Calculated properties

According to DD-RSH-CAM, gold replacing indium (Au_In) in cubic ordered In0.25Al0.75P in P-43m, No. 215 (atomically ordered alloy) (remark: spin-orbit coupling matters here, and is left out; less sure for a partly filled d or f shell) has an E(+/0) - E_VBM of 0.36 eV, an E_CBM - E(+/0) of 2.18 eV, an E(0/-) - E_VBM of 1.01 eV, an E_CBM - E(0/-) of 1.54 eV, an E(-/2-) - E_VBM of 1.42 eV and an E_CBM - E(-/2-) of 1.12 eV. At the ωB97M-V/C-PCM//B3LYP-D4 level, the attack of aqueous F⁻, accompanied by NH4⁺, on SiO2 (modeled by the Si(OH)F2-OSi(OH)3 cluster) with rupture of the Si–O bond (associative route in 1 M pre-associated etchant with 3 extra explicit solvent waters) (remark: this method missed its lab check) shows a Gibbs free energy of the reactant complex relative to the separated reactants at 25 °C of -9.5 kJ mol⁻¹, a Gibbs free energy of the first transition state (Si-F bond formation) relative to the separated reactants at 25 °C of 14.2 kJ mol⁻¹, a free energy of intermediate 1 (adduct) at 25 °C with respect to the separated reactants of -29.1 kJ mol⁻¹, a ΔG of TS2 vs. separated reactants (Si–O formation, 25 °C) of 10.5 kJ mol⁻¹, a G(INT2, adduct) − G(separated reactants) at 25 °C of -0.5 kJ mol⁻¹ and a TS3 Gibbs energy vs. free reactants (3 H transfers, 25 °C) of 45.3 kJ mol⁻¹. At the HISS level, fluorine replacing oxygen (F_O) in wurtzite beryllium monoxide (total spin moment of 0 μB in the -1 charge state and 1 μB in the -2 charge state) (remark: one charge is never the lowest (negative U); this method missed its lab check) shows an E(-/2-) - E_VBM of 10.18 eV and an E_CBM - E(-/2-) of 0.67 eV. According to r²SCAN+rVV10//rev-vdW-DF2, an adlayer of hfac on Al/Cu-terminated η2-CuAl(001) (axes b < c < a) (1.48 nm² cell, hfac: hexafluoroacetylacetonate) (remark: not checked against measurements; at best metastable in rev-vdW-DF2; a forced packing, past saturation) has a mean formation energy per adsorbate at 3.4 per nm², referenced to H2O(g), CH4(g), HF(g) and H2(g) of 8.49 eV. At the PBEsol + non-self-consistent spin-orbit coupling on rescaled r²SCAN geometries level, a free-standing 1.22 nm thick (101) film of Al3Zr in I4/mmm (D023 structure, 25 atomic layers, both faces Al-terminated and cut 0.49 Å above the next Al layer, 300 K, current along [010]) (remark: not checked against measurements) shows a G_ball/W of 6.18 G₀/nm, a ballistic electrical conductance divided by cross-section area of 0.395 ×10¹⁵ S/m², a bulk-normalized ballistic conductance per area of 0.894 and a conductivity ratio σ/σ_bulk assuming equal, constant relaxation times of 0.357. According to RPBE, Y grain-boundary diffusion in the Σ = 11 (113)[1-10] symmetric tilt GB of FCC Rh (remark: the same calculation in r2SCAN missed its lab check) has a ΔE for moving the solute from its most stable bulk Rh site to the segregation site (negative = downhill) of -0.66 eV. According to HSE06 on r²SCAN geometries, an In atom (bonded to 6 O; 4.00 Å from the defect) at an O vacancy holding two H (charge 0; as two H on metals; the missing O was bonded to 3 In and 1 Zn; nearest metals In at 1.7 Å, Zn at 2.3 Å, In at 2.4 Å, In at 2.7 Å and In at 3.6 Å) in amorphous In-Zn-O with In:Zn = 1:3 (remark: such values missed their lab check, which had only other elements; a learned potential made the glass) has a C_Q(¹¹⁵In) of 97 MHz. At the one-shot HSE06 on r²SCAN+rVV10 orbitals and geometries level, an isolated slab with 6 metal-atom layers built from bulk P42/nmc Hf0.5Zr0.5O2 in the (101) orientation (indexed on a 3.6 × 3.6 × 5.2 Å cell, Hf and Zr in alternate planes, 1×2 cell, bare, doped with 2 Y for Hf and 1 O vacancy per 90 Å² cell, dopants in the outermost cation layer at the face with the lower vacuum level before doping) (remark: not checked against measurements; the doped film is only metastable) shows a solution energy relative to bixbyite Y2O3 and monoclinic HfO2 of -1.001 eV per Y. According to HSE06 on r²SCAN geometries, a Zn atom (bonded to 4 O; 3.64 Å from the defect) at interstitial H (charge +1; as a hydroxyl; nearest metals Zn at 2.3 Å, Zn at 2.5 Å, Zn at 2.5 Å, Zn at 2.6 Å and Zn at 2.7 Å) in amorphous Ga-Zn oxide (Ga:Zn = 1:5) (remark: such values missed their lab check; a learned potential made the glass; the sign means little, as η is near 1) has a ⁶⁷Zn quadrupole coupling constant (C_Q) of -16.7 MHz. According to CCSD(T)//ωB97X-D3(BJ), the gas-phase ion-pair formation e⁻ + MoCl3(NCMe) → MoCl3⁻ + MeCN⁺ + e⁻ (NCMe: acetonitrile) (remark: not checked against measurements) has a thermochemical reaction threshold ΔE(0 K) of 10.41 eV. At the PBE0-D3(BJ)/SMD//B3LYP-D4 level, the Si etch reaction in which OH⁻(aq) accompanied by N(CH3)4⁺(aq) cleaves the Si-Si bond of the model cluster Si(SiH3)2F-SiH3 (associative route in 1 M pre-associated etchant with 3 extra explicit solvent waters) (remark: this method missed its lab check; the change with temperature is unreliable) shows a per-bond log10 TST rate (rate in s⁻¹) for 1 M preassociated etchant at T = 80 °C of 8.3. According to r2SCAN meta-GGA, C migration by the interstitial mechanism in RuO2 in P42/mnm (at the highest saddle for diffusion in three dimensions, C next to 2 O) (remark: run without spin, though r2SCAN would give the crystal moments) has a q_Bader(C) of 1.47 e and a carbon atomic volume V from Bader partitioning of 4.1 Å^3. According to HSE06 on r²SCAN geometries, the F-43m SiGe host with selenium incorporated at 1.56% of the germanium lattice positions (3.7×10²⁰ cm⁻³) (neutral dopants arranged periodically in an ordered alloy, fixed undoped r2SCAN cell, without spin-orbit interaction) (remark: not checked against measurements; its carriers are neither clearly free nor bound) has a dopant-induced VB edge shift (host-core reference) of -0.043 eV, a band-unfolding weight of the VBM state of 98 % and a proportion of the VBM wavefunction residing on Se of 0.7 %. According to r²SCAN+rVV10, an antipolar Pbca Hf0.5Zr0.5O2 (001) slab in vacuum (6 cation layers) (indices for lattice parameters 10.0, 5.2 and 5.1 Å, cation planes alternately Hf and Zr, ε_biaxial = -1.5%, pristine surfaces) (remark: not checked against measurements; it may have no barrier to the lower form; only metastable) has a surface energy (mean of both faces, relative to the equally strained crystal) of 2.13 J/m2, a relative energy (unstrained monoclinic P21/c bulk taken as zero) of 611.5 meV per cation, an excess energy over the most stable geometry identified for the same slab of 42 meV per cation and a magnitude of the vacuum-level step across the film of 0.00 eV. According to ωB97M-V/C-PCM//B3LYP-D4, aqueous-phase scission of the silicon–nitrogen bond in SiF3-NHSi(CH3)3 (a molecular model for SiCN) by H3PO4 (with 3 extra explicit water molecules and 1 M etchant, via an associative route) (remark: this method missed its lab check; the change with temperature is unreliable; rough, as its top isn't a saddle; ωB97M-V's Si-N barriers are far below those from measured etch rates) has a log10 of the Eyring rate constant per bond (s⁻¹) at 80 °C and 1 M etchant of 2.9 and a log10 of the Eyring rate constant per bond (s⁻¹) at 160 °C and 1 M etchant of 5.0. According to r²SCAN+rVV10, the etch step F(g) → F (on its neighbour Si), with the surface's Si-Si parted (the first reaction of F• near the Ge-Si back bond of (*Ge)(*Si)(*SiF)GeF) on Si0.5Ge0.5(100)-(2×1), with one F on each dimer atom (near the site: one Si atom starts bonded to Si at 2.34, Si at 2.37, Si at 2.37, Ge at 2.40 Å, 1.22 nm² cell) (remark: this method missed its lab check on barriers; a barrierless path may exist; a lower path may exist; another bond may react more easily; one random arrangement of the alloy; semilocal DFT tends to lower or remove radicals' barriers; the etchant has already bound at the start; the saddle may be that of another motion) has an E_TS − E_IS of 0.60 eV and a transition state energy with respect to the separated reactants of -2.69 eV.